{"compound": "gas-phase dissociative ionization e⁻ + AlCl(NEtMe) → AlCl⁺ + NEtMe + 2 e⁻", "method": "B2GP-PLYP-D3(BJ)//ωB97X-D3(BJ)", "remark": "not checked against measurements", "thermodynamic threshold energy at 0 K [eV]": 11.05}
{"compound": "gas-phase dissociative ionization e⁻ + iPr-amd → (CH3)2CHNC(CH3)N⁺ (rearranged) + iPr + 2 e⁻", "system": "parent molecule: the neutral radical of the N,N'-diisopropylacetamidinato ligand", "method": "ωB97M-V//ωB97X-D3(BJ)", "remark": "not checked against measurements", "thermodynamic threshold energy at 0 K [eV]": 8.70}
{"compound": "gas-phase reaction e + CHF2CF2CH2F → CHF2CF2CH2 + F⁺ + 2e", "system": "parent molecule: 1,1,2,2,3-pentafluoropropane", "method": "CCSD(T)//ωB97X-D3(BJ)", "thermodynamic threshold energy at 0 K [eV]": 21.99}
{"compound": "gas-phase dissociative electron attachment e⁻ + tBuNHNH2 → NHtBu + NH2⁻", "system": "parent molecule: tert-butylhydrazine", "method": "ωB97M-V//ωB97X-D3(BJ)", "remark": "not checked against measurements", "thermodynamic threshold energy at 0 K [eV]": 2.07}
{"compound": "gas-phase dissociative electron attachment e⁻ + InCl3(thf) → InCl2(thf)⁻ + Cl", "system": "thf: tetrahydrofuran", "method": "r2SCAN-D4//ωB97X-D3(BJ)", "remark": "not checked against measurements", "thermodynamic threshold energy at 0 K [eV]": 1.21}
{"compound": "the gas-phase dissociative ionization e⁻ + Zr(OiPr)3 → Zr(OiPr)2 + OiPr⁺ (rearranged) + 2 e⁻", "method": "PBE0-D3(BJ)//ωB97X-D3(BJ)", "remark": "not checked against measurements; a ground state's spin is unsure", "thermodynamic threshold energy at 0 K [eV]": 10.78}
{"compound": "dissociative electron attachment to gas-phase CH3F yielding F⁻ and CH3", "method": "CCSD(T)//ωB97X-D3(BJ)", "remark": "not checked against measurements", "thermodynamic threshold energy at 0 K [eV]": 1.33}
{"compound": "dissociative electron attachment to gas-phase SiH3SiH yielding H⁻ and Si(SiH3)", "method": "B2GP-PLYP-D3(BJ)//ωB97X-D3(BJ)", "remark": "not checked against measurements", "thermodynamic threshold energy at 0 K [eV]": 2.59}
{"compound": "gas-phase reaction e + GaCl(NH2) → Ga(NH2) + Cl⁺ + 2e", "method": "r2SCAN-D4//ωB97X-D3(BJ)", "remark": "not checked against measurements", "thermodynamic threshold energy at 0 K [eV]": 15.67}
{"compound": "gas-phase dissociative electron attachment e⁻ + Mo(NtBu)Br2 → MoBr2 + NtBu⁻", "method": "r2SCAN-D4//ωB97X-D3(BJ)", "remark": "not checked against measurements", "thermodynamic threshold energy at 0 K [eV]": 4.57}
{"compound": "gas-phase reaction e + MoI2 → MoI + I⁺ + 2e", "method": "B2GP-PLYP-D3(BJ)//ωB97X-D3(BJ)", "remark": "not checked against measurements; includes a large, rough spin-orbit shift", "thermodynamic threshold energy at 0 K [eV]": 12.94}
{"compound": "the gas-phase dissociative electron attachment e⁻ + TiCl2Br → TiClBr⁻ + Cl", "method": "r2SCAN-D4//ωB97X-D3(BJ)", "remark": "not checked against measurements; a ground state's spin is unsure", "thermodynamic threshold energy at 0 K [eV]": 3.22}
{"compound": "the gas-phase dissociative ionization e⁻ + InH2(OiPr) → InH(OiPr)⁺ + H + 2 e⁻", "method": "r2SCAN-D4//ωB97X-D3(BJ)", "remark": "not checked against measurements", "thermodynamic threshold energy at 0 K [eV]": 9.56}
{"compound": "F⁻ + IrFCl2⁺ ion-pair channel of gas-phase IrF2Cl2 under electron impact", "method": "CCSD(T)//ωB97X-D3(BJ)", "remark": "not checked against measurements; a ground state's spin is unsure", "thermodynamic threshold energy at 0 K [eV]": 9.76}
{"compound": "gas-phase dissociative ionization e⁻ + Sb(NMe2) → Sb⁺ + NMe2 + 2 e⁻", "method": "r2SCAN-D4//ωB97X-D3(BJ)", "remark": "not checked against measurements; a ground state's spin is unsure; an atom's spin-orbit lowering may be too small", "thermodynamic threshold energy at 0 K [eV]": 10.64}
{"compound": "gas-phase electron-impact dissociative ionization e + NiOBr → NiBr⁺ + O + 2e", "method": "r2SCAN-D4//ωB97X-D3(BJ)", "remark": "not checked against measurements; a ground state's spin is unsure", "thermodynamic threshold energy at 0 K [eV]": 12.73}
{"compound": "gas-phase dissociative ionization e⁻ + YCl2(OiPr) → YCl(OiPr) + Cl⁺ + 2 e⁻", "method": "B2GP-PLYP-D3(BJ)//ωB97X-D3(BJ)", "remark": "not checked against measurements", "thermodynamic threshold energy at 0 K [eV]": 18.12}
{"compound": "gas-phase electron-impact dissociative ionization ScH2(NH2) + e⁻ → NH2⁺ + ScH2 + 2e⁻", "method": "B2GP-PLYP-D3(BJ)//ωB97X-D3(BJ)", "remark": "not checked against measurements", "thermodynamic threshold energy at 0 K [eV]": 15.50}
{"compound": "gas-phase dissociative electron attachment e⁻ + MoCpBr → MoBr + Cp⁻", "method": "r2SCAN-D4//ωB97X-D3(BJ)", "remark": "not checked against measurements", "thermodynamic threshold energy at 0 K [eV]": 1.86}
{"compound": "gas-phase dissociative electron attachment e⁻ + TeMe(SiH3) → Te(SiH3) + CH3⁻", "method": "r2SCAN-D4//ωB97X-D3(BJ)", "remark": "not checked against measurements", "thermodynamic threshold energy at 0 K [eV]": 2.14}
{"compound": "gas-phase ion-pair formation e⁻ + Mo(CO)(CNMe) → Mo(CO)⁺ + CNMe⁻ (as loosely held pieces) + e⁻", "system": "CNMe: methyl isocyanide", "method": "r2SCAN-D4//ωB97X-D3(BJ)", "remark": "not checked against measurements; a ground state's spin is unsure", "thermodynamic threshold energy at 0 K [eV]": 8.71}
{"compound": "gas-phase ion-pair formation e⁻ + Ga(CH2tBu)Cl2 → Ga(CH2tBu)Cl⁺ + Cl⁻ + e⁻", "method": "PBE0-D3(BJ)//ωB97X-D3(BJ)", "remark": "not checked against measurements", "thermodynamic threshold energy at 0 K [eV]": 7.34}
{"compound": "the gas-phase dissociative electron attachment e⁻ + Zr(SiH3)(OMe)3 → Zr(OMe)3 + SiH3⁻", "method": "r2SCAN-D4//ωB97X-D3(BJ)", "remark": "not checked against measurements", "thermodynamic threshold energy at 0 K [eV]": 1.21}
{"compound": "S⁻ + OsS2⁺ ion-pair channel of gas-phase OsS3 under electron impact", "method": "r2SCAN-D4//ωB97X-D3(BJ)", "remark": "not checked against measurements", "thermodynamic threshold energy at 0 K [eV]": 11.54}
{"compound": "gas-phase dissociative electron attachment e⁻ + Ge(hmds) → Ge⁻ + hmds", "system": "hmds: bis(trimethylsilyl)amido", "method": "r2SCAN-D4//ωB97X-D3(BJ)", "remark": "not checked against measurements", "thermodynamic threshold energy at 0 K [eV]": 2.24}
{"compound": "the gas-phase dissociative ionization e⁻ + BCl2(NEtMe) → BCl2⁺ + NEtMe + 2 e⁻", "method": "ωB97M-V//ωB97X-D3(BJ)", "remark": "not checked against measurements", "thermodynamic threshold energy at 0 K [eV]": 12.60}
{"compound": "gas-phase dissociative electron attachment e⁻ + SnMe3 → SnMe2⁻ + CH3", "method": "ωB97M-V//ωB97X-D3(BJ)", "remark": "not checked against measurements", "thermodynamic threshold energy at 0 K [eV]": 0.95}
{"compound": "the gas-phase dissociative electron attachment e⁻ + ReO3 → ReO2 + O⁻", "method": "B2GP-PLYP-D3(BJ)//ωB97X-D3(BJ)", "remark": "not checked against measurements", "thermodynamic threshold energy at 0 K [eV]": 5.36}
{"compound": "the gas-phase dissociative ionization e⁻ + SOCl → SCl⁺ + O + 2 e⁻", "method": "r2SCAN-D4//ωB97X-D3(BJ)", "remark": "not checked against measurements", "thermodynamic threshold energy at 0 K [eV]": 14.48}
{"compound": "gas-phase dissociative electron attachment e⁻ + SiEt2Cl → SiEtCl⁻ + C2H5", "method": "B2GP-PLYP-D3(BJ)//ωB97X-D3(BJ)", "remark": "not checked against measurements", "thermodynamic threshold energy at 0 K [eV]": 1.37}
{"compound": "gas-phase ion-pair formation e⁻ + BMe2(iPr) → BMe2⁺ + iPr⁻ + e⁻", "method": "CCSD(T)//ωB97X-D3(BJ)", "remark": "not checked against measurements", "thermodynamic threshold energy at 0 K [eV]": 10.41}
{"compound": "SiH2⁺ + NCO + 2e⁻ channel in electron ionization of gas-phase SiH2(NCO)", "method": "CCSD(T)//ωB97X-D3(BJ)", "remark": "not checked against measurements", "thermodynamic threshold energy at 0 K [eV]": 13.07}